{"formula": "Ge dangling bond (backed by two Ge and one Si) with added NH2 near the interface of SiO2 on relaxed Si0.25Ge0.75(001)", "case": "0.5 Å into the Si0.25Ge0.75 from interface 2", "xc": "HISS", "remark": "one site in one model; the site was built around H, so may be tight; a lower structure may be missing; not checked against measurements", "E_bind (>0 = bound) relative to free NH2•, charge 0 before and after [eV]": 3.00, "NH2 dissociation energy to the free NH2 radical, Fermi level at the valence-band edge of Si0.25Ge0.75 [eV]": 3.00, "binding energy relative to an isolated NH2 radical (positive if bound), EF at the middle of the Si0.25Ge0.75 gap [eV]": 2.74, "Eb (positive = bound) vs. free NH2 radical, EF = E_CBM of Si0.25Ge0.75 [eV]": 2.19}
{"formula": "Ga dangling bond (backed by two As and one O) with added NH2 near the interface of Al2O3 on cation-terminated In0.5Ga0.5As(001)", "case": "0.4 Å into the In0.5Ga0.5As from interface 1, the upper cation-terminated (001) face of In0.5Ga0.5As against Al2O3", "xc": "HSE06 hybrid DFT", "remark": "one site in one model; the site was built around H, so may be tight; a lower structure may be missing; not checked against measurements", "E_bind (>0 = bound) relative to free NH2•, charge 0 before and after [eV]": 3.28, "NH2 dissociation energy to the free NH2 radical, Fermi level at the valence-band edge of In0.5Ga0.5As [eV]": 2.43, "binding energy relative to an isolated NH2 radical (positive if bound), EF at the middle of the In0.5Ga0.5As gap [eV]": 2.69, "Eb (positive = bound) vs. free NH2 radical, EF = E_CBM of In0.5Ga0.5As [eV]": 2.95}
{"formula": "Ga dangling bond (backed by three N) with added NH2 near the interface of Al2O3 on Al0.25Ga0.75N(0001)", "case": "0.8 Å into the Al0.25Ga0.75N from interface 1, the Ga face, (0001), of Al0.25Ga0.75N against Al2O3", "xc": "HSE06 hybrid DFT", "remark": "one site in one model; the site was built around H, so may be tight; a lower structure may be missing; the passivant also bonds to other atoms; its depth differs with its charge; not checked against measurements", "E_bind (>0 = bound) relative to free NH2•, charge 0 before and after [eV]": 3.13, "NH2 dissociation energy to the free NH2 radical, Fermi level at the valence-band edge of Al0.25Ga0.75N [eV]": 1.56, "binding energy relative to an isolated NH2 radical (positive if bound), EF at the middle of the Al0.25Ga0.75N gap [eV]": 1.99, "Eb (positive = bound) vs. free NH2 radical, EF = E_CBM of Al0.25Ga0.75N [eV]": 2.83}